At the DFT-PBEsol level, rhombohedral MgFeO2 in #166 (+0.8% biaxial strain in the (0001) plane) shows a lattice constant a of 2.978 Å, a lattice constant c of 14.93 Å, a density of 4.872 g/cm³, a mean distance to the nearest neighbour of 2.105 Å, a shortest distance from Mg to its first shell of neighbours of 2.087 Å and a longest distance from Mg to its first shell of neighbours of 2.087 Å.

At the DFT-r2SCAN level, trigonal CdZnTe2 in #156 shows a lattice constant a of 4.459 Å, a lattice constant c of 7.394 Å, a density of 5.647 g/cm³, a mean distance to the nearest neighbour of 2.701 Å, a shortest distance from Te to its first shell of neighbours of 2.652 Å and a longest distance from Te to its first shell of neighbours of 2.827 Å.

According to DFT-PBE, tetragonal CdZnS2 in #115 (+0.5% biaxial strain in the (110) plane) has a lattice constant a of 3.997 Å, a lattice constant c of 5.775 Å, a density of 4.355 g/cm³, a mean distance to the nearest neighbour of 2.425 Å, a shortest distance from Zn to its first shell of neighbours of 2.382 Å and a longest distance from Zn to its first shell of neighbours of 2.382 Å.

According to DFT-PBE, orthorhombic AgNiCu2Al4 in #47 has a lattice constant a of 2.998 Å, a lattice constant b of 5.858 Å, a lattice constant c of 6.301 Å, a density of 6.027 g/cm³, a mean distance to the nearest neighbour of 2.581 Å and a shortest distance from Ag to its first shell of neighbours of 2.707 Å.

According to PBE+U, Ag2NiV2F14 in C2/m has a lattice constant a of 8.798 Å, a lattice constant b of 6.474 Å, a lattice constant c of 9.039 Å and a β of the conventional cell of 90.90 °.

At the DFT-PBEsol level, monoclinic Co2Pt3Ni in #12 (-1% biaxial strain in the (001) plane) shows a lattice constant a of 13.57 Å, a lattice constant b of 2.641 Å, a lattice constant c of 4.528 Å, a density of 16.33 g/cm³, a mean distance to the nearest neighbour of 2.572 Å and a shortest distance from Co to its first shell of neighbours of 2.554 Å.

At the DFT-PBEsol level, orthorhombic HfTiSi2 in #65 shows a lattice constant a of 3.746 Å, a lattice constant b of 4.403 Å, a lattice constant c of 7.571 Å, a density of 7.514 g/cm³ and a mean distance to the nearest neighbour of 2.629 Å.

According to PBE+U, Na3Gd3IrAs4 in P63mc has a lattice constant a of 9.403 Å and a lattice constant c of 6.899 Å.

At the DFT-PBE level, rock-salt VC in Fm-3m shows a lattice constant a of 4.162 Å, a density of 5.800 g/cm³ and a mean distance to the nearest neighbour of 2.081 Å. Experiment gives it a = 4.182 Å (NaCl type) and a density of 5.81 g/cm³.

At the DFT-PBE level, FeNi3Si2 in P-3m1 (at 12 GPa) shows a lattice constant a of 3.834 Å, a lattice constant c of 4.896 Å, a density of 7.677 g/cm³, a mean distance to the nearest neighbour of 2.301 Å, a shortest distance from Ni to its first shell of neighbours of 2.228 Å and a longest distance from Ni to its first shell of neighbours of 2.599 Å.

At the rev-vdW-DF2 level, hexagonal WReTe4 in #187 (at 3 GPa) shows a lattice constant a of 3.522 Å, a lattice constant c of 13.36 Å, a density of 10.19 g/cm³, a mean distance to the nearest neighbour of 2.707 Å, a shortest distance from W to its first shell of neighbours of 2.728 Å and a longest distance from W to its first shell of neighbours of 2.728 Å.

At the DFT-r2SCAN level, orthorhombic HfTi2TaSi4 in #47 shows a lattice constant a of 3.651 Å, a lattice constant b of 4.542 Å, a lattice constant c of 7.520 Å, a density of 7.559 g/cm³, a mean distance to the nearest neighbour of 2.597 Å and a shortest distance from Si to its first shell of neighbours of 2.565 Å.

At the DFT-PBE level, hexagonal Cd3B2Pb3C2 in #187 shows a lattice constant a of 3.982 Å, a lattice constant c of 14.59 Å, a density of 8.325 g/cm³, a mean distance to the nearest neighbour of 2.430 Å, a shortest distance from Pb to its first shell of neighbours of 2.299 Å and a longest distance from Pb to its first shell of neighbours of 2.591 Å.

According to DFT-PBEsol, fluorite-type CoSi2 in #225 (at 12 GPa) has a lattice constant a of 5.215 Å, a density of 5.389 g/cm³, a mean distance to the nearest neighbour of 2.258 Å, a shortest distance from Si to its first shell of neighbours of 2.258 Å, a longest distance from Si to its first shell of neighbours of 2.258 Å and a change in volume of -5.304 %. Experimentally, CoSi2 (CaF2 type, Fm-3m) at ambient pressure has a = 5.37 Å. Experimentally, CoSi2 (cubic, Fm-3m) at ambient pressure has a density of 4.9 g/cm³ (298 K).

At the DFT-PBEsol level, orthorhombic W2MoS6O3 in #65 (at 1 GPa) shows a lattice constant a of 9.071 Å, a lattice constant b of 15.72 Å, a lattice constant c of 3.763 Å, a density of 4.358 g/cm³, a mean distance to the nearest neighbour of 2.108 Å and a shortest distance from O to its first shell of neighbours of 1.881 Å.

At the DFT-PBE level, monoclinic Pr2NiCuAl2 in #6 shows a lattice constant a of 7.162 Å, a lattice constant b of 4.143 Å, a lattice constant c of 12.42 Å and a β of the conventional cell of 90.00 °.

At the DFT-PBEsol level, defect chalcopyrite CdGa2Te4 shows a lattice constant a of 6.093 Å, a lattice constant c of 11.80 Å, a density of 5.780 g/cm³, a mean distance to the nearest neighbour of 2.659 Å, a shortest distance from Ga to its first shell of neighbours of 2.633 Å and a longest distance from Ga to its first shell of neighbours of 2.646 Å. When CdGa2Te4 (I-4) is measured, a = 6.093, c = 11.81 Å (thiogallate) and the density is 5.77 g/cm³ (defect chalcopyrite).

At the r2SCAN+D3(BJ) level, monoclinic TiSnS4 in #8 (-1% biaxial strain in the (100) plane) shows a lattice constant a of 24.27 Å, a lattice constant b of 3.496 Å, a lattice constant c of 6.166 Å, a density of 3.869 g/cm³, a mean distance to the nearest neighbour of 2.458 Å and a shortest distance from S to its first shell of neighbours of 2.422 Å.

According to DFT-PBE, orthorhombic MnFePd3Ni3 in #38 has a lattice constant a of 3.742 Å, a lattice constant b of 7.562 Å, a lattice constant c of 7.431 Å, a density of 9.573 g/cm³, a mean distance to the nearest neighbour of 2.587 Å and a shortest distance from Mn to its first shell of neighbours of 2.587 Å.

According to DFT (LDA), monoclinic WAs2O7 in #14 (+1.6% biaxial strain in the (010) plane) has a lattice constant a of 7.259 Å, a lattice constant b of 7.236 Å, a lattice constant c of 10.59 Å, a density of 5.364 g/cm³, a mean distance to the nearest neighbour of 1.741 Å and a shortest distance from As to its first shell of neighbours of 1.703 Å.

At the DFT-PBEsol level, tetragonal Ba2ZrPbO6 in #87 shows a lattice constant a of 5.943 Å, a lattice constant c of 8.500 Å, a density of 7.401 g/cm³ and a mean distance to the nearest neighbour of 2.229 Å.

At the DFT-PBE level, hexagonal Co2PtNiP2 in #189 shows a lattice constant a of 6.146 Å, a lattice constant c of 6.602 Å, a density of 10.00 g/cm³ and a mean distance to the nearest neighbour of 2.269 Å.

According to DFT-PBEsol, orthorhombic FeCoB2 in #31 (+3% biaxial strain in the (001) plane) has a lattice constant a of 3.077 Å, a lattice constant b of 5.399 Å, a lattice constant c of 3.843 Å, a density of 7.095 g/cm³, a mean distance to the nearest neighbour of 1.957 Å and a shortest distance from B to its first shell of neighbours of 1.837 Å.

At the DFT-PBE level, monoclinic HfTi3Si4 in #6 (-4.5% biaxial strain in the (001) plane) shows a lattice constant a of 4.850 Å, a lattice constant b of 3.515 Å, a lattice constant c of 6.947 Å, a density of 6.091 g/cm³, a mean distance to the nearest neighbour of 2.441 Å and a shortest distance from Si to its first shell of neighbours of 2.345 Å.

At the DFT-r2SCAN level, Pt4GeV in P-6m2 shows a lattice constant a of 4.354 Å, a lattice constant c of 5.536 Å, a density of 16.52 g/cm³, a mean distance to the nearest neighbour of 2.574 Å, a shortest distance from V to its first shell of neighbours of 2.514 Å and a longest distance from V to its first shell of neighbours of 2.852 Å.

According to PBE+D3(BJ), trigonal Sn2S3Se in #156 (-0.75% biaxial strain in the (0001) plane) has a lattice constant a of 3.685 Å, a lattice constant c of 23.62 Å, a density of 4.932 g/cm³, a mean distance to the nearest neighbour of 2.606 Å, a shortest distance from Se to its first shell of neighbours of 2.685 Å and a longest distance from Se to its first shell of neighbours of 2.687 Å.

According to rev-vdW-DF2, hexagonal MoTe2 (-1% biaxial strain in the (0001) plane) has a lattice constant a of 3.499 Å, a lattice constant c of 14.14 Å, a density of 7.782 g/cm³, a mean distance to the nearest neighbour of 2.725 Å, a shortest distance from Te to its first shell of neighbours of 2.725 Å and a longest distance from Te to its first shell of neighbours of 2.725 Å. Measurements on unstrained MoTe2 (2H, P63/mmc) find a = 3.517 Å. Measurements on unstrained MoTe2 (hexagonal, P63/mmc) find a density of 7.7 g/cm³ (298 K).

At the DFT-PBE level, tetragonal TiNbC2 in #123 shows a lattice constant a of 3.124 Å, a lattice constant c of 4.409 Å, a density of 6.359 g/cm³, a mean distance to the nearest neighbour of 2.205 Å, a shortest distance from Nb to its first shell of neighbours of 2.205 Å and a longest distance from Nb to its first shell of neighbours of 2.209 Å.

At the DFT-PBEsol level, Pt4GeSi in C2/m (at 6 GPa) shows a lattice constant a of 7.187 Å, a lattice constant b of 3.904 Å, a lattice constant c of 7.208 Å, a density of 15.79 g/cm³, a mean distance to the nearest neighbour of 2.437 Å and a shortest distance from Si to its first shell of neighbours of 2.424 Å.

According to DFT-PBE, orthorhombic Ta2O5 in #65 (+2% biaxial strain in the (100) plane) has a lattice constant a of 3.819 Å, a lattice constant b of 13.41 Å, a lattice constant c of 3.969 Å, a density of 7.220 g/cm³, a mean distance to the nearest neighbour of 1.963 Å and a shortest distance from O to its first shell of neighbours of 1.927 Å. In the lab, unstrained Ta2O5 (rhombic) shows a density of 8.2 g/cm³.

According to DFT (LDA), LiPbAlBi2 in Pmmm (+1.2% biaxial strain in the (001) plane) has a lattice constant a of 3.473 Å, a lattice constant b of 4.730 Å, a lattice constant c of 9.183 Å, a density of 7.254 g/cm³, a mean distance to the nearest neighbour of 2.880 Å and a shortest distance from Pb to its first shell of neighbours of 2.934 Å.

At the DFT-PBEsol level, orthorhombic TaZn2 in #65 shows a lattice constant a of 3.749 Å, a lattice constant b of 12.11 Å, a lattice constant c of 3.967 Å, a density of 11.50 g/cm³, a mean distance to the nearest neighbour of 2.725 Å and a shortest distance from Ta to its first shell of neighbours of 2.730 Å.